ordered Sr$_{0.25}$Ca$_{0.75}$Ag$_2$ (#160) | r²SCAN | ρλ product along the least favorable axis: 17.0 ×10⁻¹⁶ Ω m²
Ti$_3$W (#11) | r²SCAN | ρλ product along the least favorable axis: 15.5 ×10⁻¹⁶ Ω m²